formula; symmetry; system; method; remark; κph,b (300 K, BTE with an ML potential, modified mass for one atomic species) [W/(m K)]; phonon thermal conductivity in the c direction at 300 K from the Boltzmann transport equation using a machine-learned interatomic potential, with one element's mass altered [W/(m K)]
Li₄Co₃Fe(PO₄)₄; Pm; temperature: 300, mass of: Li, mass: 1.0; Boltzmann equation in PET-OMat, on a structure that the potential relaxed and DFT didn't, with Li's mass set to 1; without scattering by spins; 3.83; 2.42